Calculated properties

With HSE06, we obtain for a (100)-oriented film of iron iridium boride (FeIrB) (approximately 8 Å thick, indexed in the ordered unit cell, with Ru on the outermost Fe sites) a magnetic moment of 0.88 Bohr magnetons per atom. With PBEsol, we obtain for the (101) surface of Co5CuGa4 [P4/mmm] (11.1 Å film) a magnetic moment of 0.19 Bohr magnetons per atom.